Compound	Space group	Functional	Calculated band gap [eV]
BaCd3Se4	P63/mmc, No. 194	HSE06	1.39